orthorhombic Ca4RhSn8 (Pmm2, no. 25)
functional: r²SCAN
maximum ρλ over the transport axes: 58.2 ×10⁻¹⁶ Ω m²